Calculated properties

- rhombohedral Mo2AlC [No. 160], (11-20) slab, film thickness 4.5 Å: r²SCAN work function Φ 3.93 eV
- tetragonal RuNi2Ga3 [No. 123], (1 0 1) slab, film thickness 8.4 Å: HISS+SOC work function Φ 4.60 eV
- orthorhombic ScIrGa [No. 62], (1 0 0) slab, film thickness 9.5 Å: optB86b-vdW work function Φ 3.40 eV
- Hf5TaC6, film with its surfaces parallel to the (010) planes, ~15 Å thick ({110} of the parent cubic lattice): HSE work function Φ 3.31 eV
- orthorhombic LiFeN [No. 31], (1 0 0) slab, film thickness 7.1 Å: DFT-LDA work function Φ 3.50 eV
- Mg4ZnIn5 [P4/mmm], (101) surface, 9.4 Å film: GGA-PBEsol work function Φ 3.88 eV
- monoclinic Nb2TiSe6 [No. 12], freestanding sheet, 1L nanosheet: MS-PBEl work function Φ 4.96 eV
- orthorhombic Pt3Si, (0 0 1) slab, film thickness 13.8 Å: WC work function Φ 5.10 eV
- monoclinic CoPd2 [No. 12], (1 0 0) slab, film thickness 4.8 Å: HSE (remark: doubtful) work function Φ 4.69 eV
- BaRh2In, film with its surfaces parallel to the (10-10) planes, thickness t ≈ 12 Å (ordered-cell indices), Co substitution at the outermost Rh sites: GGA-PBEsol work function Φ 3.15 eV
- kotulskite (palladium monotelluride) [No. 194], (11-20) slab, film thickness 8.3 Å: r²SCAN work function Φ 4.85 eV
- tetragonal ZrCu2Si2 [No. 139], (1 0 0) slab, film thickness 5.6 Å: r²SCAN+SOC work function Φ 4.55 eV
- HfPt2S3Se3, substitutional As on the S site (site 2 of 3) in a sheet, substituted fraction x = 1/9: GGA-PBEsol (remark: doubtful) work function Φ 5.49 eV
- orthorhombic Cu2GeSTe2 [No. 44], (1 0 0) slab, film thickness 8.3 Å: vdW-DF3-opt1 work function Φ 5.22 eV
- tetragonal Sr2Ca2Bi2S [No. 139], (1 0 0) slab, film thickness 12.9 Å: GGA-PBEsol work function Φ 3.17 eV
- Ti3FeIr2 [P4/mmm], (101) surface, 11.2 Å film: r²SCAN+rVV10 work function Φ 3.71 eV
- tetragonal ordered Ta2Ge0.5Si0.5 [No. 124], (1 0 1) slab, film thickness 7.9 Å: rev-vdW-DF2 work function Φ 4.34 eV
- orthorhombic B5P2AsSb2 [No. 44], (0 1 0) slab, film thickness 6.8 Å: GGA-PBEsol work function Φ 4.86 eV
- BaSrCu2Si2, film with its surfaces parallel to the (11-20) planes, thickness ~8 Å, La replacing the outermost Ba atoms: vdW-DF3-opt2 work function Φ 3.69 eV
- tetragonal InBi3Te4 [No. 139], (1 0 0) slab, film thickness 16.0 Å: HSE03 work function Φ 3.90 eV
- tetragonal Au2GaSb [No. 122], (1 1 0) slab, film thickness 11.2 Å: GGA-PBEsol (remark: doubtful: the cells may differ in a second way, such as a distortion that only some of them made, so their differences needn't come from the stated change) work function Φ 4.61 eV
- tetragonal MnFe2F8 [No. 121], (1 1 0) slab, film thickness 10.0 Å: GGA-PBEsol (remark: not the ground state) work function Φ 6.60 eV
- Au4In2Sb [R-3m], (11-20) surface, 9.0 Å film: HSE work function Φ 4.16 eV
- rhombohedral Hf3NbN4 [No. 166], (11-20) slab, film thickness 4.7 Å: GGA-PBEsol work function Φ 3.73 eV